DFT results

We ran PET-MAD-S 1.6 (machine-learned potential) on Y₆AgAuZn₄ [I4/mmm] and found that its bulk modulus is 68 GPa.

When TiMnRuSn [F-43m] is calculated with MACE-MPA-0 (machine-learned potential), the bulk modulus is 167 GPa.